First-principles data

When orthorhombic CsRbAgBi [Amm2] is calculated with SCAN, the hole mass (harmonic mean over directions) is 2.149 m_e and the energy relative to the P21/m structure is 9.53 meV/atom.

We ran r2SCAN+D3(BJ) on triclinic C6H4BrNO2 [P-1] (at a pressure of 1.5 GPa) and found that its hole mass (harmonic mean over directions) is 2.548 m_e.

When fcc argon (at a pressure of 1.5 GPa) is calculated with LDA, the hole mass (harmonic mean over directions) is 2.044 m_e.

We ran r2SCAN on orthorhombic GaAl4SbAs4 [Imm2] and found that its hole mass (harmonic mean over directions) is 0.307 m_e.

When trigonal MgCd5S2Te4 [P3m1] is calculated with PBEsol (remark: doubtful: the gap is so narrow that the bands may be inverted), the hole mass (harmonic mean over directions) is 0.196 m_e.

When BaFBr [P4/nmm] (on the lattice of BaFCl) is calculated with PBEsol, the hole mass (harmonic mean over directions) is 0.973 m_e.

We ran HSE06+D3 on orthorhombic titanium dichloride (TiCl2) [Fmm2] (+1% biaxial (010) strain at constant perpendicular cell length) (remark: doubtful) and found that its hole mass (harmonic mean over directions) is 0.647 m_e.

We ran HLE17 on NaLuAg2Cl6 [R3] (at 6 GPa) (remark: doubtful) and found that its hole mass (harmonic mean over directions) is 1.619 m_e.

When tetragonal CuAl3In2Se8 [P-4] is calculated with mBJ, the hole mass (harmonic mean over directions) is 2.024 m_e.

When rhombohedral ZrTeBrI [R3m] is calculated with rev-vdW-DF2, the hole mass (harmonic mean over directions) is 1.149 m_e.

When trigonal Ac2SiI2 [P-3m1] (under biaxial strain of -2% in the (0001) plane) is calculated with rMS-RPBEl, the hole mass (harmonic mean over directions) is 0.408 m_e.

When KAlSe2 [I4/mcm] (-2.4% biaxial strain in the (001) plane) is calculated with revTPSS, the hole mass (harmonic mean over directions) is 0.774 m_e, the median energy of the optical transitions is 6.137 eV, the energy relative to the unstrained cell is 5.469 meV/atom and the mean in-plane stress, positive in tension is -1.458 GPa.

When hexagonal BaAlBO3F2 [P63/m] is calculated with LDA (remark: doubtful), the hole mass (harmonic mean over directions) is 4.564 m_e.

When LiTaF6 [P42/mcm] is calculated with SG4, the hole mass (harmonic mean over directions) is 3.824 m_e.

We ran r2SCAN on rhombohedral RaSrSTe [R3m] (using the BaSrSTe cell parameters) and found that its hole mass (harmonic mean over directions) is 0.515 m_e, its shear modulus (Hill average) is 23.87 GPa, its Young's modulus (Hill average) is 60.89 GPa, its elastic constant C11 is 72.78 GPa and its elastic constant C12 is 26.33 GPa.

When perovskite potassium tantalate (under biaxial strain of -0.5% in the (110) plane) is calculated with PBEsol (remark: doubtful), the hole mass (harmonic mean over directions) is 1.444 m_e.

We ran r2SCAN on CaFeOS [Cmc21] (remark: doubtful) and found that its hole mass (harmonic mean over directions) is 5.530 m_e.

When tetragonal Ca2CrO3Br [P4/nmm] is calculated with r2SCAN+rVV10 (remark: not the ground state), the hole mass (harmonic mean over directions) is 2.969 m_e, the largest spin moment on one atom is 2.413 μB and the orbital moment of the most magnetic element is -0.021 μB.

We ran AM05 on monoclinic K2Li2HfS4 [C2/m] (remark: doubtful) and found that its hole mass (harmonic mean over directions) is 0.710 m_e.

When BaCuSeF [P4/nmm] is calculated with r2SCAN, the hole mass (harmonic mean over directions) is 0.814 m_e.

We ran mTASK on orthorhombic CFN [Imm2] (at a pressure of 3 GPa) and found that its hole mass (harmonic mean over directions) is 2.768 m_e.

We ran r2SCAN+D3(BJ) on monoclinic C4H9PO4S [Pc] ([001] axis strained uniaxially by +1%) and found that its hole mass (harmonic mean over directions) is 1.794 m_e, its energy relative to the unstrained cell is 0.027 meV/atom and its uniaxial stress, positive in tension is 0.157 GPa.

When rhombohedral NdHI2 [R3m] (using the LaHI2 cell parameters) is calculated with r2SCAN+D3(BJ), the hole mass (harmonic mean over directions) is 1.650 m_e and the largest spin moment on one atom is 2.959 μB.

We ran LDA on monoclinic K2PdHg2Cl8 [C2/m] (under biaxial strain of +1.5% in the (100) plane) (remark: doubtful: it relaxed to a cell whose proportions differ from the given one's by over 8%) and found that its hole mass (harmonic mean over directions) is 1.553 m_e, its energy relative to the unstrained cell is 1.810 meV/atom and its mean in-plane stress, positive in tension is 0.830 GPa.

When Y2SeO6 [I-42m] (on the lattice of Y2SO6) is calculated with HSE06 (remark: doubtful: two programs disagree under PBEsol), the hole mass (harmonic mean over directions) is 1.682 m_e.

We ran PBEsol on orthorhombic La3TiO4Cl5 [Pnma] and found that its hole mass (harmonic mean over directions) is 0.882 m_e.

We ran optB88-vdW on triclinic CH3F2NOS [P-1] (at a pressure of 2 GPa) (remark: doubtful) and found that its hole mass (harmonic mean over directions) is 5.099 m_e.

We ran PBEsol on monoclinic Cs2Hg2Br2I3Cl [Pm] ([001] axis strained uniaxially by -1.6%) (remark: doubtful) and found that its hole mass (harmonic mean over directions) is 1.780 m_e.

We ran vdW-DF-C09 on monoclinic TiPtS4 [P2/m] and found that its hole mass (harmonic mean over directions) is 0.543 m_e.

We ran r2SCAN on KAuC2N2 [R-3m] (remark: doubtful: it relaxed to a cell whose proportions differ from the given one's by over 8%) and found that its hole mass (harmonic mean over directions) is 2.975 m_e.

We ran PBEsol on Sr2LuBiO6 [C2/m] (remark: doubtful) and found that its hole mass (harmonic mean over directions) is 1.315 m_e.

We ran PBEsol on monoclinic As3N5 [C2/c] (at a pressure of 20 GPa) and found that its hole mass (harmonic mean over directions) is 1.002 m_e.